DFT results

HSE06 run on Pd1 Sb1 Zr1 in Pnma, No. 62, neutral vacant Pd site, 24-atom supercell finished: electronic density of states near the Fermi level (within about 0.4 eV) = 0.382 states/eV per atom
r2SCAN run on Ta3V2Ni in Cmmm finished: electronic density of states near the Fermi level (within about 0.4 eV) = 1.105 states/eV per atom, mixing enthalpy with respect to Cmmm V₅Ni and Cmmm Ta₅Ni = -21.55 meV per atom
r2SCAN run on C3 Hf1 Ta3 in R3m, No. 160 finished: electronic density of states near the Fermi level (within about 0.4 eV) = 0.375 states/eV per atom
HSE06 run on Si16 V9 Zn2 in C2, No. 5, middle pair finished: electronic density of states near the Fermi level (within about 0.4 eV) = 0.292 states/eV per atom
r2SCAN+D3(BJ)+SOC run on Pt4 Ta1 in C2/m, No. 12, neutral vacant Ta site, 30-atom supercell finished: electronic density of states near the Fermi level (within about 0.4 eV) = 0.902 states/eV per atom
r2SCAN+SOC run on Pt8 Te1 in I4/mmm, No. 139 finished: electronic density of states near the Fermi level (within about 0.4 eV) = 0.906 states/eV per atom
r2SCAN run on gamma-MoC in P-6m2, Al substituting for Mo, 1 in 18 finished: electronic density of states near the Fermi level (within about 0.4 eV) = 0.305 states/eV per atom
HSE06 run on C3 Cr2 N5 Ti6 in P1, No. 1, neutral vacant C site (site 1 of 3), 32-atom supercell finished: electronic density of states near the Fermi level (within about 0.4 eV) = 0.218 states/eV per atom, spin polarisation in the vicinity of the Fermi level = -16.69 %, total magnetic moment per cell = 9.461 Bohr magnetons, largest single-site spin moment (m_max) = 2.729 Bohr magnetons
PBEsol run on Ag6 Au5 Ga1 in C2/m, No. 12, neutral Ag on the Au site (next to 6 Ag, 4 Au and 2 Ga), 36-atom supercell finished: electronic density of states near the Fermi level (within about 0.4 eV) = 0.289 states/eV per atom
vdW-DF3-opt2 run on Ba1 Ga5 Ir1 Rh1 in C2/m, No. 12 finished: electronic density of states near the Fermi level (within about 0.4 eV) = 0.449 states/eV per atom
PBEsol run on Hg1 Pb3 Sn2 Te6 in Pm, No. 6, neutral vacant Sn site (site 1 of 2), 24-atom supercell finished: electronic density of states near the Fermi level (within about 0.4 eV) = 0.418 states/eV per atom
BEEF-vdW run on MgAgZn in P-6m2 finished: electronic density of states near the Fermi level (within about 0.4 eV) = 0.270 states/eV per atom